Calculated properties

crystal, symmetry, system, functional, remark, result
HfAl2O5 in non-crystalline form, -, "reaction Al-O + NH3 → Al-NH2 + H-O of one molecule with one Al-O bond, reaction at Al in 4-fold O coordination, cleaving a representative 1.79 Å bond to O that is linked to 1 Al and 2 Hf at 120° and 128° to the cleaved bond", r²SCAN+rVV10, a learned potential made the glass; other bonds change too, zero-point correction to the energy of the molecule beside the bond before it reacts (relative to the free gas and the empty glass) 0.18 eV
a-InZnO (In:Zn = 1:3), -, "O atom (bonded to 3 In and 1 Zn at 2.07 to 2.18 Å), defect-free quenched configuration #4", HSE06 on r²SCAN geometries, such values missed their lab check; a learned potential made the glass, quadrupole coupling C_Q of ¹⁷O 3.38 MHz
rutile TiO2 with 1 Ba_Ti and 2 H_i per 16-f.u. cell, -, "minimum-energy configuration among those examined, no residual stress, sp. gr. P1, rutile parent-cell axes (a ≤ b)", DFT-LDA, "not checked against measurements; the rutile cell is partly reconstructed; the rutile cell can't hold a distortion that may lower it; the cell is polar, so this may be a frozen ferroelectric's response; undoped rutile TiO2 comes out much too soft; includes local shifts around the defects", ionic polarization from formal charges 15.5 μC/cm²
gas-phase reaction GeMe3(vinyl) → GeHMe3 + C2H2, -, -, CCSD(T)//PBE0-D3(BJ), not checked against measurements, reaction enthalpy at 298 K 163.1 kJ/mol
HgPd5Se, P4/mmm, r2SCAN-optimized geometry, LAK + Boltzmann transport with a constant mean free path, the same calculation in r2SCAN missed its lab check; a component's sign depends on the scattering that is assumed, ordinary weak-field Hall coefficient at 295 K (negative if electron-like) (field along a) 10.2 ×10⁻¹⁰ m³/C; ordinary weak-field Hall coefficient at 295 K (negative if electron-like) (field along c) 0.263 ×10⁻¹⁰ m³/C; ordinary weak-field Hall coefficient at 295 K (negative if electron-like) (averaged over directions) 6.87 ×10⁻¹⁰ m³/C
gas-phase reaction HfH4 + H2O → HfH3(OH) + H2, -, -, CCSD(T)//PBE0-D3(BJ), not checked against measurements; the reactants first form a complex; the barrier from the reactants' complex may be much higher, "activation enthalpy at 298 K (one step, from separated reactants) -53.6 kJ/mol"
Si substituting for Co at the coincidence interface of Si-terminated CoSi2(111) with Ta-terminated WC-type TaN(0001), -, "interface supercell with 7:12 surface cells, twist 10.9°, TaN strain components -2.2% and -2.2%, 1 antisite atom per 0.86 nm²", r²SCAN, "this method missed its lab check; an idealized interface, with no sites tried inside the TaN; the conductor would break within itself first", Rice-Wang change in the work of separation per antisite atom (negative if embrittling) (antisite atom on the CoSi2 fracture surface) -1.06 eV; change in the work of separation per area (antisite atom on the CoSi2 fracture surface) -0.20 J/m²
a-InGaZnO4 (cooling rate 270 K/ps), -, "O atom (bonded to 2 In and 1 Ga; to 3 In and 1 Ga without the defect; 3.11 Å from the defect) at an O vacancy (charge 0; the missing O was bonded to 2 In and 1 Ga; nearest metals In at 1.7 Å, In at 1.8 Å, Ga at 2.4 Å, Ga at 3.5 Å and In at 3.7 Å)", r²SCAN, such values missed their lab check; a learned potential made the glass; includes a lasting rearrangement of the glass, quadrupole coupling C_Q of ¹⁷O 4.05 MHz; field-gradient asymmetry η 0.37
gas-phase reaction Ta(vinyl)F4 → TaF4 + vinyl, -, -, ωB97M-V//PBE0-D3(BJ), not checked against measurements, bond dissociation enthalpy at 298 K 323.0 kJ/mol; Gibbs energy of reaction at 298 K and 1 bar 271 kJ/mol; Gibbs energy of reaction at 500 K and 1 bar 234 kJ/mol; Gibbs energy of reaction at 700 K and 1 bar 198 kJ/mol
SiH2* on Si-terminated IrSi(011) (setting with b < a < c), -, -, optB88-vdW//rev-vdW-DF2, "the same calculation in rev-vdW-DF2 missed its lab check; some starts fell apart, so it may be short-lived", formation energy (against SiH4(g) and H2(g)) -1.22 eV
perovskite SrTiO3 with 1 Zr for Ti in 4 formula units, -, "(001) film at 0% biaxial strain, space group P1", DD-PBE0 on r²SCAN+rVV10 geometries, not checked against measurements; for one orientation of the dopants, computed band gap 3.95 eV
the reaction Ni(cyclo[CCHCHCHCH])(CH2CHCH2)* → Ni(CH2CHCH2)* + cyclo[CCHCHCHCH]* on Ni-terminated δ-Ni2Si(100) (axes b < a < c), -, -, harmonic transition-state theory on r²SCAN+rVV10//rev-vdW-DF2, the same calculation in rev-vdW-DF2 missed its lab check on barriers, "log10 of the forward rate constant in s⁻¹ (200 °C) 7.8; log10 of the forward rate constant in s⁻¹ (300 °C) 8.7; log10 of the forward rate constant in s⁻¹ (400 °C) 9.3; log10 of the backward rate constant in s⁻¹ (300 °C, per site at unit coverages) 11.5"